First-principles data

Compound & Symmetry & Case & Method & Remark & Result & expt. \\
\hline
FeO₆Sb₂Sc & R3m, No. 160 & - & DFT (LDA) & not the ground state & atomic volume 13.3 Å³/atom & - \\
CHfN₃Ti₃ & R3m, No. 160 & neutral nitrogen vacancy defect (site 3 of 3), under +4.5% of biaxial strain in the (0001) plane, 32-atom cell, from the pure elements & DFT-PBEsol & - & formation energy 2.98 eV & - \\
InScAl2O6 & P21/c & (010) surface, 10.3 Å film & DFT (LDA) & doubtful: it includes the strain energy of another functional's geometry & γ_surf 1.03 J/m2 & - \\
ordered Sn₀.₃₇₅Ge₀.₆₂₅S₀.₅Se₀.₅ & Pm, No. 6 & 2D sheet, 1 layer & DFT (LDA) & - & me* 0.29 m₀ & - \\
Ta₂O₅ (tantalum pentoxide) & Cmmm, No. 65 & - & HSEsol & - & theoretical maximum gap around the Fermi energy 3.510 eV; theoretical energy gap between occupied and unoccupied states 3.510 eV & Ta2O5 (phase not stated): band gap 4.0 eV (approximate) \\
orthorhombic-I hafnium oxide & - & - & LAK & doubtful: it includes the strain energy of another functional's geometry & E_form -3.93 eV per atom & HfO2 (monoclinic, P21/c): formation enthalpy -1113 kJ/mol, or -3.845 eV/atom (298 K) \\
AlMg₄Sb & R-3m, No. 166 & neutral antimony vacancy defect, 24-atom cell, from the pure elements & DFT-PBEsol & doubtful & formation energy 2.34 eV & - \\
2H-aluminum phosphide (10-10) surface & - & 10.0 Å film & HSE06@PBE & - & valence band maximum below the vacuum level 6.16 eV & - \\
ordered Ba₀.₅Sr₀.₅O & P4/mmm, No. 123 & yttrium at the barium position, 1 in 8 & vdW-DF-cx & doubtful: the moment doesn't fit the electron count, so bands are partly filled on this k-mesh & theoretical maximum gap around the Fermi energy 2.230 eV; theoretical energy gap between occupied and unoccupied states 0.000 eV & - \\
γ-InSe & R3m & sheet, 1 layer & HSE06@PBE & - & valence band maximum below the vacuum level 6.44 eV & - \\
GeSc₂SeTe₃ (100) surface & Imm2, No. 44 & 8.7 Å film & BLYP & doubtful: it includes the strain energy of another functional's geometry & γ_surf 0.03 J/m2 & - \\
C₄Ta₃Zr & Pm-3m, No. 221 & neutral carbon vacancy defect (next to 4 Ta and 2 Zr), 32-atom cell & DFT-PBEsol & - & density of states N(E) averaged over approximately EF ± 0.4 eV 0.308 states/eV per atom & - \\